First-principles data

formula  space group  system  functional  result
CaCd2ZnSe4  R3m  under 4 GPa pressure  MS2  theoretical direct band gap 1.234 eV
W3N  P6_322  -  TM  formation energy per atom 0.0 eV atom⁻¹
ZnRh2Ga  Fm-3m  -  MS2  V/N 13 Å³ per atom
KAl2F7  Cmmm  -  SevenNet-0+D3(BJ) (machine-learned potential)  minimum optical phonon frequency ω_min at the Γ point (imaginary modes negative) 68.33 cm⁻¹